{"formula": "reaction P(SiH3)(g) + e⁻ → P⁻(g) + SiH3⁺(g) + e⁻", "xc": "B2GP-PLYP-D3(BJ)//ωB97X-D3(BJ)", "remark": "not checked against measurements", "thermochemical threshold at 0 K [eV]": 9.95}
{"formula": "reaction MnH(CO)3(g) + e⁻ → MnH(CO)2(g) + CO⁺(g) + 2e⁻", "xc": "CCSD(T)//ωB97X-D3(BJ)", "remark": "not checked against measurements; some of this molecule's thresholds have a large triples correction; a ground state's spin is unsure; spin-contaminated", "thermochemical threshold at 0 K [eV]": 15.05}
{"formula": "reaction NbH3(g) + e⁻ → NbH2⁺(g, rearranged) + H⁻(g) + e⁻", "xc": "CCSD(T)//ωB97X-D3(BJ)", "remark": "not checked against measurements; a structure keeps a stray imaginary mode", "thermochemical threshold at 0 K [eV]": 9.12}
{"formula": "the gas-phase ion-pair formation e⁻ + ReOCl3 → ReOCl2⁺ + Cl⁻ + e⁻", "xc": "CCSD(T)//ωB97X-D3(BJ)", "remark": "not checked against measurements; some of this molecule's thresholds have a large triples correction; a ground state's spin is unsure", "thermochemical threshold at 0 K [eV]": 8.55}
{"formula": "dipolar dissociation (DD) channel e⁻ + VI4 → I⁻ + [VI3]⁺ + e⁻ (gas phase)", "xc": "PBE0-D3(BJ)//ωB97X-D3(BJ)", "remark": "not checked against measurements", "thermochemical threshold at 0 K [eV]": 7.26}
{"formula": "the gas-phase dissociative ionization e⁻ + PH2(NEtMe) → PH(NEtMe) + H⁺ + 2 e⁻", "xc": "PBE0-D3(BJ)//ωB97X-D3(BJ)", "remark": "not checked against measurements", "thermochemical threshold at 0 K [eV]": 16.62}
{"formula": "dissociative electron attachment to gas-phase SeO producing Se⁻ and O", "xc": "B2GP-PLYP-D3(BJ)//ωB97X-D3(BJ)", "remark": "not checked against measurements", "thermochemical threshold at 0 K [eV]": 2.41}
{"formula": "I-loss channel forming WI2⁻ in DEA to gaseous WI3", "xc": "CCSD(T)//ωB97X-D3(BJ)", "remark": "not checked against measurements", "thermochemical threshold at 0 K [eV]": 0.63}
{"formula": "gas-phase dissociative ionization e⁻ + Ta(NEt2)2 → Ta(NEt2)⁺ (rearranged) + NEt2 + 2 e⁻", "xc": "B2GP-PLYP-D3(BJ)//ωB97X-D3(BJ)", "remark": "not checked against measurements; a ground state's spin is unsure", "thermochemical threshold at 0 K [eV]": 10.43}
{"formula": "gas-phase dissociative electron attachment e⁻ + Zn(SiMe3) → Zn + SiMe3⁻", "xc": "B2GP-PLYP-D3(BJ)//ωB97X-D3(BJ)", "remark": "not checked against measurements", "thermochemical threshold at 0 K [eV]": -0.18}
{"formula": "gas-phase ion-pair formation e⁻ + RhMe(CO)2 → RhMe(CO)⁻ + CO⁺ + e⁻", "xc": "CCSD(T)//ωB97X-D3(BJ)", "remark": "not checked against measurements", "thermochemical threshold at 0 K [eV]": 13.99}
{"formula": "the gas-phase dissociative electron attachment e⁻ + BMe2Br → BMe2 + Br⁻", "xc": "B2GP-PLYP-D3(BJ)//ωB97X-D3(BJ)", "remark": "not checked against measurements", "thermochemical threshold at 0 K [eV]": 1.27}